DFT results

Compound  Symmetry  Case  Theory  Remark  Strain perpendicular to both the pulling direction and [010] at 10% axial extension [%]  Strain perpendicular to both the pulling direction and [010] at 12.5% axial extension [%]  Strain perpendicular to both the pulling direction and [010] at 15% axial extension [%]  Strain perpendicular to both the pulling direction and [010] at 17.5% axial extension [%]  Strain perpendicular to both the pulling direction and [010] at 20% axial extension [%]  Strain perpendicular to both the pulling direction and [010] at 22.5% axial extension [%]
CaO  Fm-3m  in tension along [100], other stresses relaxed  DFT (r2SCAN)  past the first instability in r2SCAN  -1.6  -2.0  -2.2  -2.5  -2.7  -2.9